Computed values

Calculations on monoclinic molybdenum dioxide [P21/c, No. 14] with r2SCAN yield a current spin polarisation (positive for majority spin) of 0.0 %.